According to r²SCAN, SrMg5Cu2 [Immm] has a bare conduction-electron plasma energy E_p of 5.84 eV, a lowest unscreened intraband plasma energy over electric-field directions of 5.47 eV, an energy of the lowest plasmon mode of 10.22 eV, a localized surface plasmon resonance quality factor −ε_1/ε_2 at 633 nm of 1.3, an α_s (opaque sample) of 21 % and a T_vis of a 10 nm film of 34 %.

According to r²SCAN, CaY4Ag5 [P4/mmm] has a d_NN(Y–Ag) of 3.08 Å and a d_NN(Ca–Ag) of 3.25 Å.

At the HSE06 level, Tl2SrInI6 [R3] shows a highest In on-site moment magnitude within atom-centered spheres of 0.31 Bohr magnetons.

At the r²SCAN+rVV10 level, C15H20Cl2SiZr [P-1] shows a 4d orbital population per Zr atom (occupied states) of 2.4, a 3p orbital population per Si atom (occupied states) of 1.9, a 2p orbital population per C atom (occupied states) of 3.2, a 1s orbital population per H atom (occupied states) of 0.7, a mean energy of the filled hydrogen 1s states measured from the valence band edge of -5.15 eV and a 3p orbital population per Cl atom (occupied states) of 5.5.

At the r²SCAN level, ordered Mg0.5Zn0.5Au [P4/mmm] shows a PDOS(E_F) of gold 5d orbitals per eV per atom of Au of 0.051 and a PDOS(E_F) of zinc 3d orbitals per eV per atom of Zn of 0.005.

At the r²SCAN level, BaMgPt2Sn [I-4m2] shows an atomic volume of 23.4 A^3/atom.

According to r²SCAN, Ca2YTaO6 [Pc] has a linear pressure coefficient of E_g of 12.6 meV/GPa, a calculated ∂E_g/∂(ln V) of -1.63 eV and a bulk modulus of 129 GPa.

According to r²SCAN shifted to the HSE06 gap, K2LiAsF6 [Fm-3m] has a long-wavelength refractive index of 1.59, an optical dielectric constant of 2.54, an optical constant n at 589 nm of 1.61, an Abbe coefficient of 40, an E_onset (direct absorption, α = 1/μm) of 6.30 eV and a calculated absorption onset relative to the band gap of 0.33 eV.